Calculated properties

crystal  space group  system  theory  remark  result
AgFeSnSe4  Imma  under biaxial strain of +2% in the (001) plane  DFT-PBEsol  -  unit-cell parameter a 7.494 Å; b-axis length 7.877 Å; lattice parameter c 10.58 Å; mass density 6.363 g cm⁻³; mean nearest-neighbor separation 2.473 Å; shortest center-to-vertex distance in the Ag coordination polyhedron 2.600 Å
Co4PtNi  P-6m2  -  vdW-DF  -  electronic DOS in a window of about ±0.2 eV centered on the Fermi energy 0.783 states/eV per atom; spin polarization near the Fermi level -59.97 %; maximum local spin moment 1.712 μB
Ba3ZnSe4  R-3c  +0.8% axial strain in the [0001] direction  evGW@r2SCAN  -  computed band gap Eg 3.13 eV
BaNiS2O8  R-3  -  DFT-r2SCAN  -  mass density 4.319 g cm⁻³; mean nearest-neighbor separation 1.640 Å; unit-cell parameter a 4.849 Å; lattice parameter c 21.98 Å; average distance from the S site to its 4 nearest neighbors 1.478 Å
GaSb2Se  R3m  -  DFT-r2SCAN  doubtful: it relaxed to a cell whose proportions differ from the given one's by over 8%  electronic DOS in a window of about ±0.2 eV centered on the Fermi energy 0.387 states/eV per atom; mean magnitude of the group velocity on the Fermi surface 5.062 10⁵ m/s; relative energy vs. the C2/m polymorph 82.89 meV per atom
Sr4PbS5  I4/m  -  TPSS  doubtful: it includes the strain energy of another functional's geometry  formation energy -1.92 eV/atom
LiGaMn2O6  R3  spins alternating (0001) planes  SCAN  doubtful: it includes the strain energy of another functional's geometry  E − EFM (FM-initialized reference) -9.00 meV per Mn atom
wurtzite MgSe  P63mc  -0.75% uniaxial strain along [11-20]  DFT-r2SCAN  -  me* 0.22 m_0